DFT (r2SCAN) predicts that Ca1 O6 Sc1 Sr1 Ta1 in Pc, #7 has a bulk modulus of 165 GPa.

DFT (r2SCAN) gives the (111) facet of V2 W1 in Fmmm, #69 a surface energy of 3.2 J/m².

r²SCAN+rVV10 predicts that the (110) facet of Co1 Rb2 Se2 in Ibam, #72 has a surface energy of 0.3 J/m².

DFT (r2SCAN) gives the (112) facet of As4 Ge2 Ni1 Sn1 in I-42m, #121 (remark: on the NiSnGe2 side of (112), next to Ni) a barrier to splitting gaseous H2 in r2SCAN of 0.37 eV, a barrier to splitting adsorbed H2 in r2SCAN of 0.56 eV, a transition-state energy for splitting H2 in r2SCAN of 0.37 eV and an energy of H2's fragments side by side in r2SCAN of 0.37 eV.